[RPBE//rev-vdW-DF2] Ru(CH2)Cp(CO)2 adsorbed on Ru(0001) (remark: the same calculation in rev-vdW-DF2 missed its lab check; some starts fell apart, so it may be short-lived): ΔE_f [Ru(s), CH₄(g), H₂O(g), H₂(g) reference] = 10.69 eV
[rev-vdW-DF2] CH₃O* dissociation to HCHO* + H* at the (321) surface of molybdenum (remark: this method missed its lab check): activation barrier relative to the adsorbed reactant = 0.72 eV
[PBEsol on r2SCAN+rVV10 geometries] Fe in place of Ti at the 180° domain wall on (100) in tetragonal BaTiO3, with a and b clamped to SrTiO3, charge -1, defect at (0.5, 0.5, 0.5) of the non-polar parent's cell, one defect per 65 Å² of wall, wall moving held flat (remark: not checked against measurements; uncorrected for its images' field, which can attract the wall): barrier to the wall stepping through the defect in the more favourable direction = 0.195 eV, energy barrier for the domain wall to step through the defect in the harder direction = 0.196 eV, highest overall energy barrier for domain-wall motion past the defect in the easier direction = 0.314 eV, overall migration barrier of the domain wall past the defect in the harder direction = 0.314 eV
[HSE06 ΔSCF] orthorhombic Hf0.5Zr0.5O2(100) on amorphous SiO2, Zr atom (bonded to 7 O at 1.97 to 2.67 Å; 2.6 Å from the defect's centre; 1.2 Å into the orthorhombic Hf0.5Zr0.5O2 from the interface) at interstitial H (charge +1; 0.4 Å into the orthorhombic Hf0.5Zr0.5O2 from the interface) in a stack (remark: atoms' shifts narrowly missed their lab check; one small model of the interface; the alloy is an ordered stand-in): core-level Zr 3d binding-energy shift (relative to the mean line inside the orthorhombic Hf0.5Zr0.5O2 without the defect) = 0.64 eV
[r2SCAN + Boltzmann transport] Al-terminated D513 Ni2Al3(0001) with a flat, clean surface, cut leaving the top layer 1.44 Å over a (Al) layer, smallest surface repeat unit (remark: this method missed its lab check on pure metals): 1 − p, with p the Fuchs specularity parameter (0 for specular reflection) = 0.081, (ρ_film − ρ_0)·t/2 for a thick film with two identical surfaces = 1.49 μΩ cm nm, non-specularity 1 − p of electron scattering, unrelaxed geometry (0 if specular) = 0.078, (ρ − ρ_bulk)·d per surface of a thick film in the fully diffuse limit = 18.36 μΩ cm nm
[DFT (r2SCAN)] bare W(110) surface, one impact of a neutral 25 eV Ar atom, incident along the normal, on a line that passes 0.87 Å from W at the top and 0.84 Å from W 2.1 Å below the top, slab at 0 K, at the moment of the greatest force on the projectile (remark: not checked against measurements; one trajectory, not a mean): E_pot relative to the resting slab plus the isolated projectile = 16.57 eV
[ωB97M-V/SMD//B3LYP-D4 with no outer waters] aqueous half-reaction [CrO2Cl2(OH)]⁻ + H2O + 3 H⁺ + 3 e⁻ ⇌ [CrCl2(OH)2(H2O)2]⁻ (remark: this method missed its lab check; the method's mean absolute error on like measurements is 0.49 V): standard half-cell reduction potential versus SHE = 1.58 V
[r2SCAN+rVV10] wurtzite Al₀.₆₇Sc₀.₃₃N doped with Hf (18.8% of cation sites), charge-compensated by cation vacancies (6.25% of cation sites), stress-free, Al₂₀Sc₁₆Hf₉N₄₈ SQS supercell, one configuration: mean Z* of N normal to the c axis = -2.88 e, mean Z*_zz of N (z ∥ c) = -3.37 e